{"formula": "reaction Ir(EtCp)(cod)* → Ir(cyclo[C(CHCH3)CHCHCHCH])(cod)* + H* on Ir(111) precovered with 1.2 (EtCp) per nm²", "case": "1.61 nm² cell, cod: 1,5-cyclooctadiene", "xc": "RPBE//rev-vdW-DF2", "remark": "the barrier may be too high, as the path starts above the reactants' lowest state; any barrier to entering the layer is left out", "E_TS − E(gas-phase reactant) [eV]": 1.97}
{"formula": "(CH3)2NNH2* → CH3N(CH2)NH2* + H* on Mo(110) precovered with 1.8 CH2CHCHCH2/nm²", "case": "1.12 nm² surface supercell", "xc": "optB88-vdW//rev-vdW-DF2", "remark": "the same calculation in rev-vdW-DF2 missed its lab check on clean surfaces' barriers; any barrier to entering the layer is left out", "E_TS − E(gas-phase reactant) [eV]": -1.02}
{"formula": "RuO3* → RuO2* + O* on Ru(0001) with 9.8 × 10¹⁴ O atoms/cm² present beforehand", "case": "1.02 nm² surface supercell", "xc": "optB88-vdW//rev-vdW-DF2", "remark": "the same calculation in rev-vdW-DF2 missed its lab check on clean surfaces' barriers; any barrier to entering the layer is left out", "E_TS − E(gas-phase reactant) [eV]": -2.78}
{"formula": "SiCl3CH3* → CH3* + SiCl3* on the Si-terminated (10-11) surface of hexagonal MoSi2", "xc": "RPBE//rev-vdW-DF2", "E_TS − E(gas-phase reactant) [eV]": 2.50}
{"formula": "formation of 2 SiCl3* from Si2Cl6* on the Si termination of TiSi(210) (cell axes ordered b < c < a)", "xc": "RPBE//rev-vdW-DF2", "remark": "DFT didn't follow the whole path", "E_TS − E(gas-phase reactant) [eV]": 1.26}
{"formula": "the reaction Rh(CH2CHCH2)3* → Rh(CH2CHCH2)2* + CH2CHCH2* on Rh(111) precovered with 5.1 O per nm²", "case": "1.57 nm² cell", "xc": "r2SCAN+rVV10//rev-vdW-DF2", "remark": "the same calculation in rev-vdW-DF2 missed its lab check on clean surfaces' barriers; any barrier to entering the layer is left out; only an estimate, as no saddle converged; the slab's lower magnetic state isn't used", "E_TS − E(gas-phase reactant) [eV]": -1.18}
{"formula": "reaction Cu(hfac)2* → Cu(hfac)* + hfac* on Al-terminated θ-CuAl2(001) precovered with 3.8 C2H5 per nm²", "case": "1.83 nm² cell, hfac: hexafluoroacetylacetonate", "xc": "RPBE//rev-vdW-DF2", "remark": "the surface itself rearranges; further bonds break past the saddle", "E_TS − E(gas-phase reactant) [eV]": 1.08, "coverage-induced shift of the transition-state energy from its clean-surface value, both relative to the gas phase [eV]": 4.07}